Computed values

Task: estimate the isotropic Eliashberg theory in PBEsol result for CrB-type HfAl.
Answer: superconducting critical temperature T<sub>c</sub> from the isotropic Eliashberg equations 0.5 K

Q: What does r²SCAN with the coupling to phonons give for lithium thallium germanide (Li<sub>6</sub>TlGe) [P4/mmm, No. 123]?
A: The electronic heat capacity coefficient γ<sub>el</sub> (r2SCAN functional) is 10.33 mJ/(mol K²).

Q: What does r²SCAN give for the Mg-Hf compound MgHf [P4/nmm, No. 129]?
A: The electron-phonon resistivity at 300 K is 16.3 μΩ cm.

Q: What does GGA-PBE give for rhodium iridium boride (RhIr<sub>3</sub>B) [P3m1, No. 156] (compare: mixture)?
A: The DFT-PBE energy gap E<sub>g</sub> is 0.00 eV.

Task: estimate the GGA-PBE result for the Mg-Pd-Al compound Mg<sub>6</sub>PdAl<sub>2</sub> [P-62m, No. 189].
Answer: volume per atom 19.8 Å^3/atom

Task: estimate the GGA-PBEsol result for barium mercury telluride (Ba<sub>2</sub>HgTe) [Fm-3m, No. 225] (wavelength: 800, thickness: 10).
Answer: smallest principal value of ħω_p 3.74 eV, width of the transparency window above the lowest plasmon 0.00 eV, optical reflectivity at a wavelength of 800 nm 60 %, quasi-static Q<sub>LSPR</sub> (−ε<sub>1</sub>/ε<sub>2</sub>) at 800 nm 0.90, lightness L* 46 and red–green coordinate a* 14

Q: What does r²SCAN+rVV10 give for lithium rhodium hydride (Li<sub>2</sub>RhH<sub>3</sub>) [I4/mmm, No. 139]?
A: The ρ is 4.33 g/cm3, the atomisation energy per atom is 3.06 eV per atom and the N(E<sub>F</sub>) is 0.122 per eV per atom.

Q: What does r²SCAN+rVV10 give for Bi<sub>2</sub>TeI [R-3m, No. 166]?
A: The volume per atom is 37.8 Å^3/atom.